Computed values

Task: estimate the PBEsol + Boltzmann transport with a constant relaxation time result for C14 MgIr2 (r2SCAN structure) (remark: the same calculation in r2SCAN missed its lab check on Hall coefficients for a constant mean free path).
Answer: ordinary Hall coefficient R0 at 295 K in a weak field parallel to a (negative for electron-like carriers) 1.99 ×10⁻¹⁰ m³/C, ordinary weak-field Hall coefficient at 295 K with the field along the c axis (negative for electron-like carriers) 5.21 ×10⁻¹⁰ m³/C and direction-averaged ordinary low-field Hall coefficient RH at 295 K (negative for electrons) 3.06 ×10⁻¹⁰ m³/C

Q: What does r2SCAN + T-matrix and Boltzmann transport give for the Nb_Ga defect in hexagonal GaN (charge +2, no free-carrier scattering, averaged over directions) (remark: this method missed its lab check on dopants that give free carriers; the defect's scattering is probably a little low)?
A: The defect concentration for a 10% reduction in lattice thermal conductivity at 300 K is 1.5e+19 per cm³ and the defect concentration for a 50% reduction in lattice thermal conductivity at 300 K is 2.2e+20 per cm³.

Q: What does RPBE on rescaled rev-vdW-DF2 geometries give for substitutional S at the Ru site 4.3 Å below the Al-terminated RuAl(100) surface (remark: the same calculation in rev-vdW-DF2 missed its lab check on pure metals)?
A: The incorporation energy of S in place of Ru (vs. gaseous H2S less H2 for S, crystalline Ru for the removed atom) is 1.96 eV.

Task: estimate the DFT-HSE06 result for the V_Al-Ge_Al complex in w-AlN (in its lowest form at each charge) (remark: not checked against measurements).
Answer: trace of the relaxation volume tensor for q = -2, EF at the VBM 5.9 Å3, relaxation volume ΔV_rel of the -2 charge state, Fermi energy at the conduction band edge -8.1 Å3, strain derivative of the defect formation energy, dE_f/dε, for biaxial tension in the (001) plane, q = -2, EF at the VBM -382 meV/%, rate of change of the formation energy with uniaxial-stress tensile strain along [100], q = -2, Fermi energy at the valence band edge, lowest value over orientations -137 meV/% and formation energy change per unit tensile strain under [100] uniaxial stress, highest value over orientations, q = -2, EF at the valence band maximum -135 meV/%

Q: What does r2SCAN-D4/SMD//B3LYP-D4 give for the aqueous cleavage of the Si-N bond of Si(NH2)2(OH)-NHSiH3 (a cluster model of silicon nitride) by H2O2 (keeping its O-O bond) (3 further explicit waters, etchant at 1 mol/L, associative path) (remark: this method missed its lab check; in ωB97M-V/SMD it lies below a neighboring minimum, so is no barrier from that side)?
A: The TS2 free energy referenced to the free reactants (H-transfer step, T = 25 °C) is 2.5 kJ/mol.

Task: estimate the DD-PBE0 on HSE06 geometries result for the H_i-V_In complex in InGaZnO4 (P2/m) (Ga and Zn ordered in rows, charge -1, spin 1/2, on the In site with 6 O at a mean 2.19 Å, about Cs symmetry, nucleus: Ga with 5 O at 1.87 to 2.17 Å, 3.7 Å from the atom with the most spin, mean of 2 alike) (remark: the isotropic part lacks core polarization).
Answer: isotropic hyperfine parameter a(⁶⁹Ga) -2.92 MHz and Ga-69 dipolar hyperfine constant A_dip (A∥ = A_iso + 2A_dip) 0.37 MHz

Task: estimate the PBE0-D4//rev-vdW-DF2 result for the sublimation 1/2 Al2(NEt2)2(tBu)2Cl2(s) → AlC8ClH19N(g) (molecular crystal, space group P-1, 1 formula unit per primitive cell, hypothetical packing copied from the Ga analogue) (remark: the same calculation in rev-vdW-DF2 missed its lab check on differences between like compounds).
Answer: sublimation energy at 0 K without ZPE 184.8 kJ/mol and latent heat of sublimation at 298 K 178.9 kJ/mol

Task: estimate the ωB97X-D3(BJ) result for the transition state of the gas-phase reaction C6H5NH2 + Si(CH3)(OSiH3)3 → CH4 + Si(OSiH3)3(NHC6H5) (singlet path; second reactant: a molecular model of a methyl; surface modeled: a low-k organosilicate).
Answer: r(Si–N) for the bond being formed 1.86 angstrom and MBO of the forming Si–N bond 0.75

Task: estimate the optB88-vdW//r2SCAN+rVV10 result for the reaction [C4H12NSi]* + Mo(PhEt)2 → [C4H12NSi]Mo(PhEt)* + PhEt (Mo(PhEt)2 = bis(ethylbenzene)molybdenum) at a full inhibitor layer of bis(dimethylamino)dimethylsilane (bound by SiMe2(NMe2)2 + H* → SiC4H12N* + C2H7N; 1.8 per nm²), less one molecule per cell, on a-Al2O3 with a surface OH coverage of 7.2 per nm² (1.11 nm² cell) (remark: not checked against measurements; one patch of a glass that a learned potential made; the slab has a lower form).
Answer: E(separated products) − E(separated reactants) 1.58 eV

Task: estimate the optB88-vdW//rev-vdW-DF2 result for the SiCl4/TiSi2(021) adsorption system (C49 phase, Si outermost layer, axes ordered a < c < b) (remark: the same calculation in rev-vdW-DF2 missed its lab check on binding energies).
Answer: adsorption Gibbs free energy ΔG_ads(T, p) at T = 200 °C and p = 10 Pa, harmonic approximation 0.72 eV, adsorption Gibbs free energy ΔG_ads(T, p) at T = 300 °C and p = 10 Pa, harmonic approximation 0.94 eV and adsorption Gibbs free energy ΔG_ads(T, p) at T = 400 °C and p = 10 Pa, harmonic approximation 1.17 eV

Q: What does HSE06 on r2SCAN geometries give for an O atom (bonded to 2 In and 2 Zn; 3.01 Å from the defect) at interstitial H (charge +1; as a hydroxyl; nearest metals Zn at 2.4 Å, Zn at 2.6 Å, Zn at 2.6 Å, Zn at 2.6 Å and Zn at 2.7 Å) in amorphous In-Zn oxide (In:Zn = 1:2) (remark: such values missed their lab check; a learned potential made the glass; the structure isn't a minimum in HSE06)?
A: The ¹⁷O C_Q is -3.49 MHz.

Q: What does r2SCAN-D4/SMD//B3LYP-D4 with 12 explicit outer waters give for the aqueous half-reaction [WO(OH)4(H2O)]⁻ + H⁺ + e⁻ ⇌ [W(OH)5(H2O)]⁻ (remark: the method's mean absolute error on like measurements is 0.30 V)?
A: The standard half-cell reduction potential versus SHE is -1.18 V.

Task: estimate the DFT-r2SCAN result for a Zn atom (bonded to 5 O at 1.94 to 2.14 Å) in amorphous In-Zn mixed oxide with a molar In-to-Zn ratio of 2:1 (defect-free, quenched sample 1) (remark: such values missed their lab check; a learned potential made the glass; the sign means little, as η is near 1).
Answer: C_Q (e²qQ/h) of ⁶⁷Zn -10.7 MHz and asymmetry parameter η of the electric field gradient tensor 0.96

Q: What does HSE06 ΔSCF on r2SCAN+rVV10 geometries give for a C atom (bonded to 3 H and N; one of 3 alike) of gaseous trimethylamine (NMe3) (isolated molecule)?
A: The C 1s binding energy (referenced to the vacuum level, calibrated to one measured line) is 291.29 eV and the C 1s XPS peak shift in binding energy, referenced to C with 4 bonded H neighbours in CH4 vapour is 0.45 eV.

Q: What does scalar-relativistic LDA give for an isolated system of one neutral fluorine atom and one neutral potassium atom (lowest electronic state found, relative to the separate atoms) (remark: not checked against measurements)?
A: The interatomic potential at 1.5 Å is -1.116 eV, the interatomic potential at 1.6 Å is -3.080 eV and the interatomic potential at 1.8 Å is -5.178 eV.

Q: What does one-shot HSE06 on r2SCAN+rVV10 orbitals and geometries give for a substrate-free ZrO2 film with a thickness of 8 cation layers, cut parallel to the (011) plane of the polar Pca21 crystal (polar axis c, with 2 × (F⁻ added on the positive face and O replaced by F on the negative face) per 38 Å² cell) (remark: not checked against measurements; includes the effect of the field from its faces' net charge; it may have no barrier to the lower form; rough, as the bare film leaves this phase; only metastable)?
A: The formation energy per surface charge pair from the bare film and HF, with H2O as byproduct (negative values are favorable) is -1.347 eV.